DFT results

## Si₂=N• dangling bond with added H near the polar-face Si₃N₄/GaN interface, 3.4 Å into the amorphous Si3N4 from interface 2, the N face, (000-1), of GaN against Si3N4
HISS results
remark: one site in one model; shallow levels aren't counted; a lower structure may be missing; a form with H as a separate proton is probably lower
stable charge state across the GaN band gap: 0.00 e

## an N vacancy near the interface of SiO2 on GaN(1-100), 1.7 Å into the GaN from interface 1, at a site bonded to 4 Ga
TASK results
remark: one site in one model; shallow levels aren't counted; the defect moves or rebonds away from this site
stable charge state across the GaN band gap: 1 e